Computed values

crystal, system, method, remark, result
pristine bixbyite Y2O3(111), "etch step CH2F2(g) → CH2F (on 1 O and 1 Y) + F (on 3 Y) (CH2F2 breaking its C-F bond), periodic slab with a lateral area of 1.94 nm²", HSE06-D3(BJ)//r²SCAN+rVV10, not checked against measurements, reactant adsorption energy (negative if bound) -0.79 eV; relative energy of the product (separated reactants = 0) -3.22 eV
α-cristobalite SiO2(101) with an F coverage of 4.9 nm⁻², "ligand transfer F* + Al(C2H5)3 → C2H5* + AlF(C2H5)2, which hands C2H5 to a top Si atom (originally bonded to 3 O and 1 F), lateral cell area of 1.63 nm²", HSE06-D3(BJ)//r²SCAN+rVV10, not checked against measurements, "adsorption energy before reaction (negative if bound) -0.69 eV; overall reaction energy, separated reactants to separated products -0.88 eV; energy of the adsorbed product state with respect to the separated reactants -1.41 eV; energy of the desorbed gaseous product relative to its adsorbed state 0.53 eV"
Cl-covered Ge(111), "reaction GeCl2(g) + Cl* → GeCl3* (insertion in a surface bond) at a surface Ge atom, 1.25 nm² slab cell", HSE06-D3(BJ)//r²SCAN+rVV10 with a ωB97M-V cluster correction, not checked against measurements, adsorption energy before reaction (negative if bound) -0.38 eV; product energy referenced to the separated reactants -0.14 eV
"(100) crystal plane of beta-phase ZrF4, as a surface", "ligand transfer F* + Al(CH3)3 → CH3* + AlF(CH3)2, which hands CH3 to a top Zr atom (originally bonded to 6 F; already with 1 CH3 in place of as many F), lateral cell area of 1.54 nm²", r²SCAN+rVV10, not checked against measurements, "adsorption energy before reaction (negative if bound) -1.16 eV; energy of the adsorbed product state with respect to the separated reactants -0.75 eV; net reaction energy including product desorption, relative to the separated reactants, for the lowest-energy surface form found 0.45 eV"